With BEEF-vdW on rescaled rev-vdW-DF2 geometries, we obtain for Ir in place of one Si atom 3.4 Å below the Si/Ti-terminated TiSi(210) surface (axes b < c < a) (remark: the same calculation in rev-vdW-DF2 missed its lab check on pure metals) a substitution energy (Ir taken from solid Ir, Si returned to solid Si) of 0.71 eV and a segregation energy (from the like site 5.0 Å deep, negative if this site is favored) of -0.14 eV.
With BEEF-vdW on rescaled rev-vdW-DF2 geometries, we obtain for one H atom filling a single Mo vacancy 4.1 Å beneath the Si-terminated (110) facet of Mo3Si (side-of-vacancy site for H, vacancy formation energy included) (remark: the same calculation in rev-vdW-DF2 missed its lab check on pure metals) a substitution energy (H taken from gaseous ½ H2, Mo returned to solid Mo) of 2.32 eV.
With rev-vdW-DF2, we obtain for Sn-for-Si substitution at one site 5.1 Å below the Si-terminated C49-TiSi2(021) surface (lattice parameters a < c < b) (remark: this method missed its lab check on pure metals; the real surface would probably be partly covered by its own adatoms) a substitution energy (Sn taken from solid α-Sn, Si returned to solid Si) of 1.25 eV.
With rev-vdW-DF2, we obtain for Zr substituting for one Co atom at a depth of 4.3 Å in Co/Si-terminated CoSi(100) (remark: this method missed its lab check on pure metals; the clean slab may be magnetic) a substitution energy (Zr taken from solid Zr, Co returned to ferromagnetic solid Co) of 2.88 eV.
Calculations on Ag-for-Zr substitution in amorphous Ni50Zr50 (site average) with RPBE on r²SCAN geometries (remark: not checked against measurements; a learned potential made the glass; only 2 sites gave a value) yield a substitution energy (against bulk Ag and bulk Zr) of 0.48 eV.
With BEEF-vdW on rescaled rev-vdW-DF2 geometries, we obtain for Sc substituting for one Al atom at a depth of 4.3 Å in Al/Rh-terminated RhAl(110) (remark: the same calculation in rev-vdW-DF2 missed its lab check on pure metals) a substitution energy (Sc taken from solid Sc, Al returned to solid Al) of 0.12 eV.
Calculations on Pd in place of one Al atom in the top plane of the Al/Co-terminated CoAl(110) surface with r²SCAN+rVV10 on rescaled rev-vdW-DF2 geometries (remark: the same calculation in rev-vdW-DF2 missed its lab check on pure metals; the slab may have a lower magnetic state) yield a substitution energy (Pd taken from solid Pd, Al returned to solid Al) of 1.72 eV and a segregation energy (from the like site 4.1 Å deep, negative if this site is favored) of -0.80 eV.
Calculations on one H dopant at a first-layer Nb lattice site of the Nb(110) slab (side-of-vacancy site for H, vacancy formation energy included) with BEEF-vdW on rescaled rev-vdW-DF2 geometries (remark: the same calculation in rev-vdW-DF2 missed its lab check on pure metals; metastable, as the impurity lies lower away from the site) yield a substitution energy (H taken from gaseous ½ H2, Nb returned to solid Nb) of 0.70 eV and a segregation energy (from the like site 4.6 Å deep, negative if this site is favored) of -1.54 eV.